Computed values

Crystal & Symmetry & System & Theory & Remark & Surface energy σ [J/m²] \\
\hline
Al$_{3}$Co$_{2}$Pt(110) surface & P4/mmm & 7.9 Å thick & HSE & doubtful: it includes the strain energy of another functional's geometry & 1.4 \\
HgP$_{2}$(100) surface & Pna2$_{1}$ & 9.8 Å thick & GAM & doubtful: it includes the strain energy of another functional's geometry & 0.3 \\
Ge$_{2}$LaNi$_{2}$Zr(11$\bar{2}$0) surface & P$\bar{3}$m1 & 6.3 Å thick & HSE & doubtful: it includes the strain energy of another functional's geometry & 1.7 \\
KSrSb & P63/mmc & (11-20) surface, 11.5 Å film & GGA-PBEsol & - & 0.5 \\
F$_{8}$Ga$_{2}$Ti(010) surface & C2/m & 3.4 Å thick & PET-MAD-S 1.6 (machine-learned potential) & - & 0.8 \\
LaMgSn(100) surface & I4/mmm & 9.1 Å thick & GGA-PBEsol & - & 1.1 \\
ScInSe2 & R3m & (11-20) surface, 3.8 Å film & HISS+SOC & doubtful: it includes the strain energy of another functional's geometry & 0.4 \\
IrNi$_{2}$Sb$_{6}$(11$\bar{2}$0) surface & P$\bar{3}$1m & 13.3 Å thick & HISS & doubtful: it includes the strain energy of another functional's geometry & 1.2 \\
Na3H2I & Immm & (010) surface, 9.4 Å film & r²SCAN & - & 0.2 \\
NbSbTi$_{2}$(110) surface & P4/mmm & 12.2 Å thick & r²SCAN+SOC & - & 1.4 \\
CaGaIrSn(110) surface & Cmc2$_{1}$ & 11.8 Å thick & GGA-PBEsol & - & 1.3 \\
Ga$_{3}$NP$_{2}$(010) surface & Imm2 & 5.5 Å thick & GGA-PBEsol & - & 1.0 \\